| Formula | Space group | Case | Theory | Remark | Result |
|---|---|---|---|---|---|
| isolated neutral P–Ti diatomic system | - | energetically lowest electronic state obtained | scalar-relativistic r2SCAN | - | highest occupied orbital energy (1 Å apart) -3.33 eV; highest occupied orbital energy (1.1 Å apart) -2.76 eV; highest occupied orbital energy (1.2 Å apart) -3.15 eV; highest occupied orbital energy (1.3 Å apart) -3.62 eV; highest occupied orbital energy (1.4 Å apart) -3.63 eV; highest occupied orbital energy (1.5 Å apart) -3.54 eV |
| CH4 adsorbed on amorphous Si3N4 with 4.3 NH2 and 4.3 NH per nm² | - | coverage 0.86 per nm², intact | r2SCAN+rVV10 | one small patch, and a learned potential made the glass; the surface is metastable, as it has a lower form | net Bader charge on the adsorbate -0.01 e; vacuum level shift on adsorption 0.03 eV |
| CaF$_2$ | Fm$\bar{3}$m | C1 fluorite lattice, fully relaxed shear along [100] on the (001) plane | r²SCAN | - | stiffness of the softest long-wavelength acoustic wave (at 21% shear strain) 12.2 GPa |
| an isolated pair of neutral He and Ar atoms | - | lowest electronic state found, the interaction energy over the bare nuclei's repulsion | scalar-relativistic r2SCAN | this method missed its lab check on noble gases' repulsion below 80 eV | screening function (2 Å apart) 0.00248; screening function (2.2 Å apart) 0.00127; screening function (2.4 Å apart) 0.000633; screening function (2.6 Å apart) 0.000309; screening function (2.8 Å apart) 0.000149 |
| Ti at the Σ5 (001) twist GB in bcc Mo | - | 1 solute atom per 0.99 nm² | GGA-PBEsol | only its sign in r2SCAN was checked against measurements | Rice-Wang change in the work of separation per solute atom (negative if embrittling) (solute at its most stable site on either fracture surface) -0.33 eV |
| ordered Sc$_{0.125}$Al$_{0.875}$N | Cm | point defect P$_\text{Al}$, ordered alloy, Wyckoff position 2a, coordinated by 4 N at an average distance of 1.91 Å | DD-RSH-CAM | a charge may not be stable | emission width at 300 K (hole capture at charge -1) 0.78 eV |
| amorphous In-Ga-Zn oxide (In:Ga:Zn = 3:1:2) | - | O atom (bonded to 2 In and 2 Zn at 1.95 to 2.20 Å), defect-free, quenched sample 3 | LAK on r2SCAN geometries | such values missed their lab check; a learned potential made the glass | quadrupole coupling C_Q of ¹⁷O -1.12 MHz |
| a free-standing (11-20) film of 4 cation layers cut from α (corundum, R-3c) Ga2O3 | - | indexed on a 5.0 × 5.0 × 13.4 Å cell, bare | one-shot HSE06 on r2SCAN+rVV10 orbitals and geometries | not checked against measurements | energy of the crystal that it was cut from relative to the bulk β (C2/m) phase 72.4 meV per cation |